[DFT (PBEsol)] HfZrO₄ [P-4m2]: volume per atom = 11 Å³ per atom
[PBE+D3] Hg [P6/mmm], +1.6% axial strain in the [0001] direction (remark: doubtful): electronic density of states near the Fermi level (within about 0.2 eV) = 0.157 states/eV per atom
[DFT (PBEsol)] Hf₂Se₃Te, 2D slab, biaxially strained in plane by +2.4%: ionization energy = 5.1 eV
[PBE0@PBE] scheelite-type NaO4I [I41/a]: theoretical energy gap = 4.7 eV
[PBE+D3(BJ)] Ga₄TeSeS₂ [P3m1], -0.8% equibiaxial strain in (0001) (remark: doubtful: the gap is so narrow that the bands may be inverted): electron effective mass m* = 0.16 mₑ
[DFT (PBEsol)] CaMgGe [F-43m]: enthalpy of formation = -0.5 eV per atom
[WC] Cu₇Ni [Fm-3m], -2.4% equibiaxial strain in (001): theoretical energy gap = 0.0 eV
[WC+SOC] NbP [P-6m2], -2.25% equibiaxial strain in (10-10): electronic density of states near the Fermi level (within about 0.2 eV) = 0.325 states/eV per atom, average vF = 3.287 10⁵ m/s
[r2SCAN+D3(BJ)] CuAu-ordered AlGaN₂, +2% equibiaxial strain in (001): frequency of the lowest Γ-point optical mode (negative values denote imaginary frequencies) = 269.3 cm-1
[DFT (PBE)] HfTaFe4 [P63mc], -1.5% biaxial strain in the (0001) plane: cell parameter a = 4.790 angstrom, c-axis lattice parameter = 8.017 angstrom, mass density = 12.15 g/cc, average nearest-neighbour interatomic distance = 2.533 angstrom, shortest center-to-vertex distance in the Hf coordination polyhedron = 2.811 angstrom, largest Hf–ligand distance in the first coordination shell = 2.973 angstrom
[rev-vdW-DF2] Ir₃Co₇ [P3m1], pressurized to 2.5 GPa: magnetic moment = 1.1 μB/atom
[optB86b-vdW] ZrTi2N3 [P-3m1]: theoretical energy gap = 0.0 eV